| compound | space group | method | 2p-projected electron count per N site in the occupied bands | occupied N 2p band center relative to the valence band maximum [eV] | 1s-projected electron count per H site in the occupied bands | occupied H 1s band center relative to the valence band maximum [eV] |
|---|---|---|---|---|---|---|
| C6H3KN2O4 | #9 | r²SCAN+rVV10 | 3.6 | -3.35 | 0.6 | -6.29 |